DFT results

At the MS-B86bl level, NaCl-type MgTe (remark: doubtful: it includes the strain energy of another functional's geometry) shows a relative energy E$_{rel}$ (reference: P$\bar{3}$m1 structure) of 14.00 meV/atom.